* gas-phase reaction Sn(iPr)(NMe2)3 → SnH(iPr)(NMe2)2 + MeN=CH2: r2SCAN-D4//PBE0-D3(BJ) (remark: not checked against measurements) enthalpy change of the reaction at 298 K 103.0 kJ mol⁻¹
* gas-phase reaction Pt(CH3)2(CO)2 → Pt(CH3)(CO)2 + CH3: optB88-vdW//PBE0-D3(BJ) (remark: not checked against measurements) molar reaction enthalpy at 298 K 247.9 kJ mol⁻¹
* gas-phase reaction Si(NHtBu)(OMe)3 → Si(NH2)(OMe)3 + Me2C=CH2: r2SCAN-D4//PBE0-D3(BJ) (remark: not checked against measurements) enthalpy change of the reaction at 298 K 64.6 kJ mol⁻¹
* the gas-phase protolysis MoO2Br2 + N2H4 → MoO2(NH2NH)Br + HBr: ωB97M-V//ωB97X-D3(BJ) (remark: this method missed its lab check on transition metals' reaction enthalpies) ΔH of reaction at 298 K 14.0 kJ mol⁻¹, reaction Gibbs energy ΔrG at 100 °C and 1 bar 19.1 kJ mol⁻¹, reaction Gibbs energy ΔrG at 200 °C and 1 bar 20.3 kJ mol⁻¹, reaction Gibbs energy ΔrG at 300 °C and 1 bar 21.2 kJ mol⁻¹, reaction Gibbs energy ΔrG at 400 °C and 1 bar 21.9 kJ mol⁻¹